{"formula": "amorphous phase of InGaZnO4 (3 K/ps quench)", "case": "defects: none", "xc": "r2SCAN ΔSCF", "remark": "such values missed their lab check; a learned potential made the glass", "change in the average O 1s minus Ga 2p core-level binding-energy separation with respect to crystalline β-Ga2O3, mean over 8 quenched samples [eV]": -0.25, "Δ⟨BE(O 1s) − BE(Ga 2p)⟩ vs. crystalline β-Ga2O3, lowest of 8 quenched samples [eV]": -0.30, "highest value over 8 quenched samples of the change in the mean O 1s less Ga 2p binding-energy difference relative to crystalline β-Ga2O3 [eV]": -0.17, "between-sample variability (1 s.d.) of the shift in the mean O 1s binding energy referenced to Ga 2p, for 8 quenched samples [eV]": 0.04, "Δ(mean ΔBE O 1s − In 3d) vs crystalline In2O3, mean of 8 quenched samples [eV]": 0.14, "shift of the mean BE(O 1s) − BE(In 3d) versus crystalline In2O3, minimum over 8 quenched samples [eV]": 0.00}
{"formula": "amorphous 1:1:2 indium-gallium-zinc oxide", "case": "defects: none", "xc": "HSE06 ΔSCF on r2SCAN geometries", "remark": "such values missed their lab check; a learned potential made the glass", "change in the average O 1s minus Ga 2p core-level binding-energy separation with respect to crystalline β-Ga2O3, mean over 8 quenched samples [eV]": -0.27, "Δ⟨BE(O 1s) − BE(Ga 2p)⟩ vs. crystalline β-Ga2O3, lowest of 8 quenched samples [eV]": -0.35, "highest value over 8 quenched samples of the change in the mean O 1s less Ga 2p binding-energy difference relative to crystalline β-Ga2O3 [eV]": -0.10, "between-sample variability (1 s.d.) of the shift in the mean O 1s binding energy referenced to Ga 2p, for 8 quenched samples [eV]": 0.08, "Δ(mean ΔBE O 1s − In 3d) vs crystalline In2O3, mean of 8 quenched samples [eV]": 0.11, "shift of the mean BE(O 1s) − BE(In 3d) versus crystalline In2O3, minimum over 8 quenched samples [eV]": 0.06}
{"formula": "amorphous In-Ga mixed oxide with a molar In-to-Ga ratio of 1:5", "case": "defects: none", "xc": "LAK ΔSCF on r2SCAN geometries", "remark": "such values missed their lab check; a learned potential made the glass", "change in the average O 1s minus Ga 2p core-level binding-energy separation with respect to crystalline β-Ga2O3, mean over 8 quenched samples [eV]": -0.13, "Δ⟨BE(O 1s) − BE(Ga 2p)⟩ vs. crystalline β-Ga2O3, lowest of 8 quenched samples [eV]": -0.18, "highest value over 8 quenched samples of the change in the mean O 1s less Ga 2p binding-energy difference relative to crystalline β-Ga2O3 [eV]": -0.09, "between-sample variability (1 s.d.) of the shift in the mean O 1s binding energy referenced to Ga 2p, for 8 quenched samples [eV]": 0.03, "Δ(mean ΔBE O 1s − In 3d) vs crystalline In2O3, mean of 8 quenched samples [eV]": 0.29, "shift of the mean BE(O 1s) − BE(In 3d) versus crystalline In2O3, minimum over 8 quenched samples [eV]": 0.10}
{"formula": "amorphous Ga-Zn mixed oxide with a molar Ga-to-Zn ratio of 1:5", "case": "sample 7, generated by quenching, no defect introduced", "xc": "LAK ΔSCF on r2SCAN geometries", "remark": "such values missed their lab check; a learned potential made the glass", "average O 1s − Ga 2p core-level binding energy difference minus that of crystalline β-Ga2O3 [eV]": -0.31, "shift in the average binding-energy separation (O 1s minus Zn 2p) with respect to crystalline ZnO [eV]": -0.39}